Crystal, Case, Functional, Remark, Result
amorphous Al₂O₃ with 7.2×10¹⁴ OH/cm², "reaction [C6H6N]* + Ru(tmm)(CO)3 → [C6H6N]Ru(tmm)(CO)2* + CO (Ru(tmm)(CO)3 = tricarbonyl(trimethylenemethane)ruthenium) at a full inhibitor layer of aniline (bound by aniline + OH* → C6H6N* + H2O; 4.5 per nm²), in-plane cell area 1.11 nm²", ωB97M-V//r²SCAN+rVV10, "not checked against measurements; from a constrained structure, not a true saddle; one patch of a glass that a learned potential made; the slab has a lower form", TS energy relative to separated reactants 6.61 eV; activation energy Ea referenced to the adsorbed state 7.14 eV
bare Ru(0001) surface, "reaction Ru(cymene)(chd) → C16H21Ru* + H* (by C-H scission; Ru(cymene)(chd) = (1,3-cyclohexadiene)(p-cymene)ruthenium) at a full inhibitor layer of aniline (bound by aniline → C6H6N* + ½ H2; 1.9 per nm²), less one molecule per cell,, in-plane cell area 1.57 nm²", optB88-vdW//r²SCAN+rVV10, not checked against measurements; a higher saddle may lie on the way, "TS energy relative to separated reactants -1.74 eV; ΔE‡ shift of the TS level by the inhibitor (inhibited − uninhibited, best site on each) 0.01 eV"
bare W(110) surface, "reaction [C5H7O2]* + Hf(MeCp)2Me(OMe) → Me* + [C5H7O2]Hf(MeCp)2(OMe)* (Hf(MeCp)2Me(OMe) = methoxo(methyl)bis(methylcyclopentadienyl)hafnium) at a full inhibitor layer of acetylacetone (enol) (bound by Hacac → C5H7O2* + ½ H2; 2.7 per nm²), in-plane cell area 1.48 nm²", r²SCAN+rVV10, not checked against measurements; an unconfirmed saddle, TS energy relative to separated reactants 2.18 eV; activation energy Ea referenced to the adsorbed state 3.00 eV
amorphous Si₃N₄ with 4.3×10¹⁴ cm⁻² NH₂ and 4.3×10¹⁴ cm⁻² NH, "reaction N-H* + Hf(MeCp)2Me(OMe) → N-Hf(MeCp)2Me* + MeOH (Hf(MeCp)2Me(OMe) = methoxo(methyl)bis(methylcyclopentadienyl)hafnium) at a full inhibitor layer of acetic acid (bound by AcOH + NH2* → C2H3O2* + NH3; 4.3 per nm²), less one molecule per cell,, in-plane cell area 1.16 nm²", rev-vdW-DF2//r²SCAN+rVV10, not checked against measurements; a spectator ligand has slipped on or left its metal; its edge-sharing tetrahedra may be unusually reactive; one patch of a glass that a learned potential made; the slab has a lower form, "TS energy relative to separated reactants 1.58 eV; activation energy Ea referenced to the adsorbed state 2.53 eV; ΔE‡ shift of the TS level by the inhibitor (inhibited − uninhibited, best site on each) 1.50 eV; final-state energy with products adsorbed, relative to reactants at infinite separation 1.30 eV; reaction energy to the fully separated products, referenced to the separated reactants 1.66 eV"